First-principles data

Task: estimate the MS-B86bl result for a neutral S-on-P antisite in Y3PS2 in P-3m1 (24-atom cell, from the pure elements) (remark: doubtful: it includes the strain energy of another functional's geometry).
Answer: formation energy E_f -0.45 eV

Task: estimate the PBEsol result for SrIrSi in P213 (remark: without LO-TO splitting).
Answer: highest-frequency Γ mode without LO–TO splitting 402 cm^-1

Q: What does r2SCAN give for the (100) surface of PuOBr in P4/nmm (4.0 Å film)?
A: The net spin moment is 1.67 μ_B/atom.

Task: estimate the r2SCAN+rVV10 result for Mn replacing Cd (Mn_{Cd}) (site 2 of 3) in Cd3HgS4 in Pm (1 in every 12 substituted).
Answer: total spin moment m_s of the cell 5 Bohr magnetons and largest atomic spin magnetic moment 4.372 Bohr magnetons

Q: What does EAM (force field) give for MgPt4Pd4 in I4/mmm?
A: The lowest optical phonon frequency at Γ (imaginary shown as negative) is 71.46 cm^-1.

Q: What does PBEsol give for a (010)-oriented surface of Y5S6 in C2/m (film 11.5 angstroms in thickness)?
A: The work function is 2.95 eV.

Task: estimate the vdW-DF2 result for a (001)-oriented surface of LaIrGe in P213 (film 9.7 angstroms in thickness).
Answer: DOS within ~0.2 eV of E_F 0.618 states/eV per atom

Task: estimate the SevenNet-l3i5 (machine-learned potential) result for a neutral Cl vacancy (V_{Cl}) (site 2 of 2) in Cs2IrFCl5 in I4mm (relative to the pure elements, supercell of 36 atoms).
Answer: formation energy E_f 1.65 eV

Q: What does N12 give for a neutral Sr-on-In antisite (Sr_{In}) in SrMgIn2Al in I-4m2 (25-atom simulation cell)?
A: The DOS within ~0.4 eV of E_F is 0.387 states/eV per atom.

Q: What does PBEsol give for a (11-20)-oriented surface of RhPd in P3m1 (film 8.1 angstroms in thickness)?
A: The work function is 4.81 eV.

Q: What does PBEsol give for a neutral As vacancy (V_{As}) (4-fold site) in La2Rh4AuAs3 in P-4m2 (30-atom simulation cell)?
A: The DOS within ~0.4 eV of E_F is 0.635 states/eV per atom.

Task: estimate the LDA result for a free-standing 2D crystal of In3Ga3Se4Te2 in Cm (2-layer slab) (remark: doubtful).
Answer: ionization energy 5.31 eV

Task: estimate the HSE06 result for Ca4GeTe2S3 in C2.
Answer: avg. NN distance (S) 2.669 Å and avg. NN distance (Te) 2.972 Å

Q: What does PBEsol give for a (11-20)-oriented surface of ScCu4P2 in R-3m (film 3.9 angstroms in thickness)?
A: The work function is 4.52 eV.

Q: What does SevenNet-0 (machine-learned potential) give for MgZrPtAg in F-43m?
A: The lowest optical phonon frequency at Γ (imaginary shown as negative) is 56.88 cm^-1.

Q: What does HSE06 give for the neutral H interstitial (H_{i}) in MgCd2Zn3O6 in Pm (relative to the pure elements, supercell of 24 atoms) (remark: doubtful: it includes the strain energy of another functional's geometry)?
A: The formation energy E_f is 0.79 eV.

Task: estimate the HSE06 result for the (101) surface of ScSnTe in P4/nmm (11.1 Å film).
Answer: calculated energy gap 0.00 eV

Q: What does rMS-RPBEl give for the (10-10) surface of Mg3RuRh2Sn3 in P-62m (13.0 Å film)?
A: The DOS within ~0.2 eV of E_F is 0.534 states/eV per atom.

Task: estimate the HSE06 result for N substituting for C in Ti2GaC MAX phase in P63/mmc (1 in 8).
Answer: DOS within ~0.4 eV of E_F 0.256 states/eV per atom

Task: estimate the PET-OMat-S+D3(BJ) (machine-learned potential) result for InGaAl6P4As4 in Imm2.
Answer: E_f -0.42 eV atom⁻¹

Task: estimate the LDA result for a neutral In self-interstitial (In_{i}) in InAlI4 in P21/m (relative to the pure elements, supercell of 24 atoms) (remark: doubtful: it includes the strain energy of another functional's geometry).
Answer: formation energy E_f 1.18 eV

Q: What does HSE06 give for a (11-20)-oriented surface of InGaAs2 in R-3m (film 5.8 angstroms in thickness)?
A: The calculated energy gap is 0.00 eV.
As measured, Ga0.5In0.5As (alloy, F-43m) has a band gap of 0.72 eV (polycrystal, 300 K, direct, n = 5e16 to 2.5e18 cm-3, photoconductivity).

Q: What does PBEsol give for Co5Pd3 in I4/mmm?
A: The DOS within ~0.4 eV of E_F is 1.117 states/eV per atom, the degree of spin polarisation around E_F is -70.42 % and the largest atomic spin magnetic moment is 1.850 Bohr magnetons.

Task: estimate the PBEsol result for Fe6GeGa in P-6m2.
Answer: DOS within ~0.4 eV of E_F 0.792 states/eV per atom, degree of spin polarisation around E_F -11.65 % and largest atomic spin magnetic moment 2.162 Bohr magnetons